Computed values

Compound  Space group  Case  Functional  Work function [eV]
MgZrRhIn  F-43m  (110) surface, 4.6 Å film  r2SCAN  3.9
TiSi2-type RuAl2  -  (010) facet, 6.0 Å thick  r2SCAN+rVV10  4.9